Relaxed structures from a DFT study of these cases:
- an In dangling bond (backed by two P and one O) with added F near the interface of HfO2 on In-terminated InP(001)
- an In dangling bond (backed by two P and one O) near the interface of HfO2 on In-terminated InP(001)

They can include metastable forms and reference structures, such as a clean host or a free molecule. Learned potentials proposed many of the starting structures, and made any amorphous part.

A periodic cell (FH2Hf40In48O91P40, net moment 1 μB), relaxed in HSE06:
222
Lattice="11.8136 0 0 0 11.8136 0 -0.8021 0.7051 27.9106" pbc="T T T"
O 1.326 1.632 0.221
In 9.138 5.598 0.16
In 11.693 8.836 0.238
In 5.268 9.329 0.261
H 9.654 10.511 0.381
In 8.786 0.214 0.613
In 11.571 3.175 0.751
In 2.722 0.159 1.145
P 7.164 4.504 1.492
P 10.048 7.494 1.63
P 4 7.58 1.591
P 1.347 4.871 1.69
P 6.941 10.593 1.735
P 4.307 1.934 1.853
P 1.045 10.373 1.982
P 10.036 1.765 2.131
In 5.611 6.064 2.919
In 8.472 9.028 3.044
In 2.644 3.347 3.246
In 11.546 6.097 3.214
In 5.603 0.23 3.312
In 2.654 8.928 3.317
In 11.5 0.18 3.423
In 8.432 3.243 3.351
P 6.968 7.564 4.509
P 1.242 1.718 4.705
P 4.222 4.733 4.658
P 10.007 4.693 4.739
P 4.083 10.533 4.72
P 9.915 10.471 4.658
P 7.053 1.686 4.801
P 1.144 7.534 4.789
In 8.364 6.115 6.046
In 5.582 9.024 6.129
In 11.512 9.143 6.111
In 2.638 0.21 6.212
In 8.554 0.173 6.199
In 11.491 3.141 6.166
In 5.566 3.197 6.196
In 2.708 6.102 6.2
P 9.753 7.797 7.411
P 1.265 4.537 7.582
P 7.085 10.469 7.625
P 10.057 1.623 7.663
P 4.15 1.664 7.656
P 7.057 4.643 7.68
P 4.14 7.589 7.688
P 1.146 10.541 7.672
F 10.682 6.678 8.184
In 2.675 3.107 9.137
In 8.556 3.109 9.103
In 2.631 9.057 9.148
In 5.629 11.978 9.062
In 5.575 6.089 9.195
In 8.494 9.081 9.243
In 11.504 11.974 9.215
In 0.317 5.501 9.731
P 4.146 10.559 10.548
P 7.088 1.598 10.564
P 1.163 1.699 10.634
P 9.972 4.542 10.641
P 4.026 4.662 10.663
P 7.085 7.533 10.669
P 1.177 7.658 10.717
P 10.086 10.422 10.705
In 5.551 3.093 11.943
In 5.588 9.086 12.028
In 2.676 12.028 12.011
In 8.562 6.009 12.135
In 8.547 11.91 12.056
In -0.254 3.229 12.151
In 2.541 6.146 12.257
In -0.342 8.924 12.349
P 10.007 1.657 13.442
P 6.983 4.504 13.453
P 1.321 10.547 13.525
P 4.161 1.655 13.557
P 4.137 7.711 13.565
P 7.049 10.486 13.569
P 9.98 7.329 13.749
P 0.956 4.772 13.789
In 2.839 3.428 14.743
In 11.363 11.857 14.715
In 8.321 2.884 14.839
In 5.625 6.115 14.809
In 8.404 8.885 15.006
In 5.766 12.115 15.033
In 2.985 9.394 15.083
O 10.191 10.173 15.175
O 3.984 5.069 15.602
In 11.017 5.996 15.784
O 7.195 1.503 15.919
O 9.481 4.305 15.879
O 7.085 7.161 15.892
O 4.477 10.655 16.003
H 2.175 8.938 16.526
O -0.4 7.932 16.735
O 2.511 3.068 16.793
O -0.209 11.823 16.769
O 0.946 5.643 17.142
Hf 10.709 9.858 17.059
O 8.606 9.051 17.154
Hf 3.1 5.102 17.425
O 5.05 1.158 17.624
O 6.988 3.625 17.709
Hf 8.92 4.087 17.779
O 6.805 11.246 17.79
O 9.092 2.045 17.905
O 10.257 5.746 17.91
O 2.987 7.102 17.858
Hf 7.182 7.414 17.872
Hf 4.827 10.864 17.945
O -0.061 2.816 17.963
Hf 7.085 1.525 18.147
Hf 3.385 2.021 18.249
Hf 0.969 7.548 18.23
O 5.804 8.818 18.255
O 0.592 9.544 18.333
O 9.742 11.125 18.322
Hf 10.904 1.079 18.388
O 4.381 3.867 18.351
O 5.476 6.33 18.397
O 2.922 11.789 18.422
Hf 0.06 4.544 18.804
O 7.845 5.608 18.921
Hf 8.091 10.193 19.034
O 2.031 4.829 19.209
Hf 5.977 4.565 19.44
Hf 4.237 7.674 19.421
O 8.497 7.983 19.397
O 3.975 9.784 19.535
O 9.915 4.152 19.601
O 0.43 11.891 19.618
Hf 1.858 10.445 19.675
O 6.282 2.587 19.847
O -0.221 6.849 19.869
O 2.13 8.191 19.947
O 7.703 12.278 19.895
Hf 9.508 6.325 19.998
O 3.071 2.471 20.165
O 10.386 1.493 20.518
O 4.129 5.619 20.518
O 6.785 9.823 20.634
O 9.477 10.144 20.615
O 4.992 12.115 20.696
O 0.298 4.057 20.79
Hf 2.305 4.298 21.166
O 0.535 9.897 21.346
Hf 10.942 11.473 21.259
Hf 6.747 1.405 21.407
O 4.839 8.002 21.376
Hf 4.957 10.219 21.435
Hf 10.228 3.294 21.471
O 6.48 5.005 21.479
O 2.82 11.092 21.496
O 9.29 5.222 21.72
Hf 0.987 7.797 21.718
Hf 3.372 1.26 21.774
O 8.227 2.748 22.049
Hf 8.195 9.903 22.132
O 1.967 2.68 22.324
Hf 4.999 6.135 22.328
O 1.816 5.979 22.36
O 4.994 2.108 22.54
O 8.192 7.986 22.515
O 6.713 11.412 22.619
O 0.423 12.265 22.618
O 9.664 11.206 22.848
O -0.465 7.72 22.943
O 2.291 8.758 22.978
O 3.91 4.535 23.088
Hf 7.848 4.616 23.156
O -0.628 3.386 23.252
Hf 1.612 10.683 23.263
O 4.619 10.181 23.422
O 2.716 0.75 23.757
Hf 0.745 2.064 23.911
O 6.508 6.065 23.852
O 4.019 6.802 24.125
O 6.548 3.276 24.339
O 9.074 5.946 24.311
O 8.026 9.849 24.273
O -0.068 10.018 24.308
Hf 4.605 3.009 24.411
Hf 2.208 5.673 24.401
Hf 8.035 7.749 24.489
O 8.948 3.447 24.591
Hf 6.235 10.886 24.62
O 2.161 3.595 24.684
O 10.828 0.908 24.753
O 0.167 5.9 24.808
O 5.983 8.47 24.786
Hf 3.724 8.804 24.785
Hf 9.872 10.798 24.817
O 5.208 0.905 24.94
Hf -0.126 8.04 24.91
O 2.449 10.37 25.117
Hf 10.416 4.67 25.177
O 1.948 7.604 25.269
O 7.937 12.025 25.294
O 9.786 8.576 25.386
Hf 7.807 2.146 25.604
Hf 5.484 6.547 25.706
Hf 3.385 12.091 25.771
O 1.417 1.23 25.908
O -0.095 3.228 25.869
O 4.962 4.616 25.973
O 4.816 10.435 26.109
O 3.704 2.389 26.389
O 7.335 6.872 26.39
Hf -0.628 1.205 26.642
O 4.154 7.754 26.632
Hf 1.839 3.276 26.664
O 2.208 5.235 26.686
O 10.657 11.074 26.758
O 9.383 2.002 26.958
O 9.807 5.058 27.14
O 0.201 8.208 27.07
O 6.738 2.268 27.303
In 2.006 7.182 27.48
O 3.114 11.615 27.747
In 5.125 3.474 27.808

A periodic cell (FH2Hf40In48O91P40, charge +1), relaxed in HSE06:
222
Lattice="11.8136 0 0 0 11.8136 0 -0.8021 0.7051 27.9106" pbc="T T T"
O 1.332 1.622 0.226
In 9.133 5.608 0.161
In 11.695 8.841 0.242
In 5.266 9.334 0.256
H 9.679 10.52 0.425
In 8.804 0.23 0.616
In 11.535 3.141 0.722
In 2.724 0.161 1.149
P 7.16 4.509 1.506
P 1.31 4.856 1.643
P 10.05 7.499 1.633
P 4.01 7.587 1.603
P 6.945 10.617 1.716
P 4.312 1.936 1.865
P 1.045 10.381 1.997
P 10.039 1.75 2.173
In 5.637 6.091 2.928
In 8.495 9.076 3.013
In 2.602 3.345 3.192
In 11.548 6.084 3.197
In 5.614 0.233 3.31
In 2.656 8.935 3.318
In 8.424 3.244 3.354
In 11.5 0.158 3.467
P 7.014 7.621 4.499
P 4.148 4.763 4.608
P 1.243 1.731 4.726
P 10.007 4.681 4.742
P 9.935 10.43 4.714
P 4.09 10.544 4.723
P 7.064 1.682 4.829
P 1.128 7.539 4.772
In 8.539 6.298 6.017
In 5.433 3.16 6.073
In 5.599 9.042 6.117
In 2.643 0.209 6.218
In 11.504 3.159 6.183
In 2.66 6.111 6.186
In 11.468 9.034 6.204
In 8.545 11.943 6.225
P 6.767 4.955 7.357
P 1.187 4.614 7.643
P 10.153 1.52 7.67
P 4.121 1.695 7.681
P 4.11 7.612 7.654
P 10.006 7.551 7.676
P 7.096 10.437 7.662
P 1.179 10.493 7.66
F 7.875 3.983 8.152
In 5.622 11.961 9.045
In 2.623 3.155 9.146
In 11.526 6.076 9.112
In 5.49 6.186 9.235
In 2.619 9.033 9.165
In 8.576 9.001 9.19
In -0.229 11.877 9.233
In 8.999 2.656 9.57
P 4.149 10.541 10.548
P 1.18 1.688 10.641
P 1.135 7.55 10.644
P 7.075 1.496 10.661
P 4.04 4.641 10.663
P 10.128 4.59 10.661
P 7.119 7.517 10.665
P 10.096 10.383 10.713
In 5.561 3.089 11.982
In 5.603 9.065 12.026
In 2.702 12.024 12.026
In 8.579 5.981 12.144
In 8.561 11.801 12.147
In -0.164 3.229 12.197
In 2.533 6.112 12.222
In -0.309 8.88 12.32
P 10.024 1.656 13.417
P 7.005 4.496 13.461
P 4.119 7.69 13.526
P 1.325 10.525 13.5
P 4.182 1.635 13.575
P 7.029 10.433 13.621
P 10.005 7.308 13.746
P 1.012 4.769 13.802
In 11.372 11.842 14.705
In 8.347 2.867 14.849
In 2.879 3.419 14.762
In 5.625 6.12 14.803
In 8.421 8.849 15.022
In 2.988 9.376 15.07
In 5.772 12.1 15.08
O 10.19 10.168 15.168
O 4.007 5.066 15.609
In 10.997 6.006 15.814
O 7.218 1.492 15.915
O 9.488 4.299 15.879
O 7.085 7.153 15.89
O 4.466 10.633 16.01
H 2.145 8.893 16.481
O -0.412 7.935 16.74
O 2.515 3.07 16.796
O -0.211 11.827 16.755
O 0.939 5.646 17.133
Hf 10.712 9.865 17.059
O 8.611 9.041 17.157
Hf 3.105 5.107 17.434
O 5.052 1.154 17.596
O 6.987 3.622 17.707
Hf 8.917 4.084 17.785
O 6.802 11.243 17.786
O 9.09 2.045 17.905
O 10.248 5.747 17.907
O 2.984 7.106 17.856
Hf 7.176 7.41 17.88
O -0.069 2.822 17.959
Hf 4.825 10.856 17.954
Hf 7.086 1.523 18.153
Hf 3.393 2.019 18.25
Hf 0.967 7.55 18.233
O 5.8 8.816 18.257
O 0.604 9.547 18.319
O 9.742 11.126 18.316
Hf 10.904 1.083 18.388
O 4.381 3.868 18.353
O 5.469 6.327 18.396
O 2.928 11.789 18.425
Hf 0.057 4.547 18.805
O 7.84 5.606 18.925
Hf 8.091 10.193 19.036
O 2.028 4.839 19.205
Hf 5.975 4.565 19.446
Hf 4.232 7.672 19.428
O 8.484 7.982 19.402
O 3.97 9.782 19.539
O 9.912 4.158 19.604
O 0.427 11.89 19.613
Hf 1.856 10.446 19.679
O 6.277 2.584 19.844
O -0.229 6.849 19.866
O 2.125 8.19 19.947
O 7.703 12.278 19.892
Hf 9.501 6.327 20.008
O 3.071 2.474 20.162
O 10.387 1.497 20.513
O 4.127 5.62 20.519
O 6.783 9.827 20.634
O 9.475 10.147 20.613
O 4.991 12.115 20.69
O 0.297 4.058 20.787
Hf 2.304 4.3 21.166
O 0.533 9.9 21.345
Hf 10.94 11.476 21.259
Hf 6.746 1.407 21.41
O 4.837 8.004 21.379
Hf 4.956 10.221 21.437
Hf 10.227 3.296 21.474
O 6.478 5.004 21.482
O 2.819 11.097 21.496
O 9.289 5.224 21.725
Hf 0.986 7.801 21.723
Hf 3.373 1.264 21.773
O 8.226 2.75 22.047
Hf 8.193 9.906 22.134
O 1.967 2.683 22.322
Hf 4.997 6.136 22.333
O 1.815 5.981 22.359
O 4.997 2.11 22.539
O 8.19 7.99 22.518
O 6.713 11.418 22.621
O 0.42 12.27 22.617
O 9.663 11.209 22.847
O -0.465 7.725 22.947
O 2.292 8.764 22.976
O 3.909 4.536 23.093
Hf 7.845 4.618 23.159
O -0.627 3.393 23.253
Hf 1.61 10.688 23.263
O 4.619 10.189 23.424
O 2.715 0.754 23.756
Hf 0.744 2.068 23.907
O 6.503 6.066 23.856
O 4.016 6.804 24.128
O 6.551 3.275 24.345
O 9.066 5.949 24.314
O 8.022 9.855 24.275
O -0.07 10.025 24.309
Hf 4.608 3.011 24.414
Hf 2.203 5.678 24.401
Hf 8.031 7.754 24.492
O 8.952 3.446 24.589
Hf 6.234 10.895 24.623
O 2.15 3.6 24.684
O 10.82 0.916 24.755
O 0.164 5.907 24.814
O 5.978 8.472 24.787
Hf 3.723 8.809 24.782
Hf 9.869 10.801 24.818
O 5.204 0.912 24.943
Hf -0.127 8.048 24.914
O 2.447 10.375 25.117
Hf 10.412 4.678 25.175
O 1.946 7.61 25.265
O 7.937 12.033 25.306
O 9.783 8.581 25.391
Hf 7.814 2.155 25.611
Hf 5.478 6.551 25.707
Hf 3.381 12.096 25.77
O 1.413 1.237 25.903
O -0.105 3.239 25.886
O 4.968 4.618 25.98
O 4.815 10.442 26.11
O 3.698 2.395 26.396
O 7.327 6.881 26.396
Hf -0.621 1.202 26.64
O 4.147 7.762 26.638
Hf 1.833 3.285 26.663
O 2.216 5.242 26.685
O 10.655 11.075 26.761
O 9.394 2.013 26.983
O 9.781 5.055 27.137
O 0.212 8.22 27.076
O 6.748 2.286 27.313
In 2.016 7.191 27.473
O 3.107 11.616 27.748
In 5.12 3.474 27.807
